According to PBEsol on HSE06 geometries, the scandium-tantalum pair (Sc_{Hf}–Ta_{Hf}) in o-HfO2 [Pca21] (charge -1, spin 1/2, about C1 symmetry, nucleus: Hf with 7 O at 2.04 to 2.25 Å, 3.51 Å from the atom with the most spin) (remark: hardly checked against measurements for such a metal; the electron may be partly the host's own; the isotropic part lacks core polarization) has an isotropic ¹⁷⁷Hf hyperfine coupling a of 8.00 MHz and an axial ¹⁷⁷Hf hyperfine coupling b (A∥ = a + 2b) of -0.27 MHz.